DFT results

InBNSb in P3m1, (11-20) surface, 3.6 Å film / PET-OMAD-S (machine-learned potential) / surface energy per unit area 0.36 J m⁻²
Mo$_{2}$Co$_{2}$Ni(110) surface in I4/mmm, 7.4 Å thick film / GGA-PBEsol / surface energy per unit area 2.99 J m⁻²
CdMnSeTe(11$\bar{2}$0) surface in R3m, 4.4 Å thick film / GGA-PBEsol (remark: not the ground state) / surface energy per unit area 0.29 J m⁻²
Ga$_{3}$PAsSb(010) surface in Cm, 8.1 Å thick film / GGA-PBEsol / surface energy per unit area 0.64 J m⁻²